DFT results

Tl2MnSiSe4(100) slab [I-42m], 4.0 Å slab | hybrid DFT (HSE06) (remark: not the ground state) | calculated band gap: 1.04 eV
RhTeBr [P3m1] | MGGAC | mean electron mass: 0.90 electron masses
Ti5Pd3(110) slab [P4/mmm], 10.2 Å slab | N12 (remark: doubtful: it includes the strain energy of another functional's geometry) | surface energy: 2.03 J/m²
MgScRhZn(110) slab [F-43m], 11.3 Å slab | DFT-PBEsol | surface energy: 1.35 J/m²
ScTaRuFe(110) slab [F-43m], 4.4 Å slab | DFT (r2SCAN) | work function: 4.02 eV
Ca2HFCl2 [P-4m2] | rVV10 | elastic constant C44: 33.83 GPa | Poisson's ratio (Hill average): 0.279 | longitudinal speed of sound in a polycrystal: 5.732 km/s | transverse speed of sound in a polycrystal: 3.173 km/s | elastic Debye temperature: 409.3 K
RbClF6 [R-3] | DD-RSH-CAM | calculated band gap: 6.98 eV
YNiP [P63/mmc], neutral Y-on-Ni antisite defect, simulation box of 36 atoms | DFT (r2SCAN) (remark: doubtful: the average over energy may be far from the value at the Fermi level itself, and can even change the other way) | density of states within about 0.4 eV of the Fermi level: 0.455 states/eV per atom